formula  case  theory  remark  result
cyclo[CH₂CH₂CH₂CH₂CH₂]* + * → cyclo[CH₂CH₂CH₂CH₂CH]* + H* over Mo(111)  -  r²SCAN+rVV10//rev-vdW-DF2  the same calculation in rev-vdW-DF2 missed its lab check  barrier height from the adsorbed reactant to the transition state 0.33 eV; apparent activation energy relative to the gas-phase reactant -0.32 eV
*CH₂CHC(CCH)CHC → *CHCHC(CCH)CHC + *H over Ru(101̄5)  -  RPBE//rev-vdW-DF2  -  barrier height from the adsorbed reactant to the transition state 0.56 eV
reaction Rh(C2H4)2(acac)* → Rh(CH3C(O)CHC(CH2)O)(C2H4)2* + H* on Rh(111) precovered with 23.5 B per nm²  1.57 nm² cell, acac: acetylacetonate  optB88-vdW//rev-vdW-DF2  the same calculation in rev-vdW-DF2 missed its lab check on clean surfaces' barriers; an adsorbed state may be short-lived; the layer has a lower arrangement that the search missed; the search may have missed a lower arrangement of the layer  barrier height from the adsorbed reactant to the transition state 1.36 eV
SiHOC(CF₃)(CHC(CF₃)(O))* → hfac* + SiH* on Ir(111)  hfac: hexafluoroacetylacetonate  optB88-vdW//rev-vdW-DF2  the same calculation in rev-vdW-DF2 missed its lab check  barrier height from the adsorbed reactant to the transition state 0.64 eV